r²SCAN with HSE06 band edges predicts that a Mg-on-Y substitution (Mg_Y) in Y2SiO5 (P21/c) (site 4e at 0.03 0.13 0.23, in the growth that favours it most) (remark: further charges may be stable) has a formation energy with Fermi level in mid gap of 0.07 eV.
r2SCAN predicts that the SrCaCuGeSi2 (111) surface (Fmmm) (GeSi-terminated, with SrCa beneath) has a surface energy of 0.97 J/m2.
r2SCAN gives a C-on-Al substitution next to a Cl-on-O substitution (C_Al–Cl_O) in α-Al2O3 (remark: C_Al–Cl_O(-2) can rearrange into a lower defect; C_Al–Cl_O(-2) has rearranged away from the named sites; C_Al–Cl_O can rearrange into a lower defect; the host may rearrange around C_Al(-3)) a binding energy (positive if they attract) (C_Al(-3) + Cl_O(+1) → C_Al–Cl_O(-2)) of 3.23 eV.
r²SCAN with HSE06 band edges gives Bi on Ca's site in Ca2AgBiS4 (Fmm2) a transition level above valence band (+1/0) of 1.31 eV and a transition level below conduction band (+1/0) of 0.00 eV.
r2SCAN gives the (20-1) surface of Fe3Se4 (C2/m) (ending in Se over Se and Fe) a cleavage energy of 6.6 meV/Å² and a tensile surface stress averaged over directions of 0.1 N/m.
r²SCAN with HSE06 band edges gives a Sm-on-K substitution (Sm_K) in K3VO3S (P21/m) (site 2e at 0.72 0.25 0.22, in the growth that favours it most) (remark: further charges may be stable) a formation energy with Fermi level in mid gap of 0.64 eV.
r²SCAN+rVV10 predicts that SiSeS (P21/c) has a volume of 25.0 Å³/atom.
HSE06 gives the scheelite-type LiScF4 (112) surface (F-terminated, with F and F beneath, from the bulk band edges) an ionization energy of 10.72 eV.